| crystal | symmetry | functional | cell volume per atom [Å3/atom] |
|---|---|---|---|
| ZrPt6In | P4/mmm | DFT-r2SCAN | 16.2 |
| orthorhombic BaNiSi (barium nickel silicide) | Cmce | DFT-r2SCAN | 24.3 |
| tetragonal FeRh5Pt4 intermetallic | P4/mmm | DFT-r2SCAN | 14.2 |
| orthorhombic WRh2Pt intermetallic | Ama2 | DFT-r2SCAN | 14.4 |
| rhombohedral NaLi2MnH6 (sodium lithium manganese hydride) | R3 | DFT-r2SCAN | 9.0 |
| monoclinic SrAgCrTe3 (strontium silver chromium telluride) | P21/m | r²SCAN+rVV10 | 27.2 |
| orthorhombic Ag3InGa2 intermetallic | Pmmn | DFT-r2SCAN | 18.2 |
| monoclinic Pd8Al2Sb (palladium aluminum antimonide) | C2/m | DFT-r2SCAN | 15.3 |
| CrMnCoGe | F-43m | DFT-r2SCAN | 12.7 |
| cubic YbBe13 intermetallic | Fm-3c | DFT-r2SCAN | 9.4 |
| monoclinic AgCuFeF6 (silver copper iron fluoride) | C2/c | r²SCAN+U | 13.7 |
| hexagonal Na2Ba2BiSb (sodium barium bismuth antimonide) | P-6m2 | r²SCAN+rVV10 | 35.2 |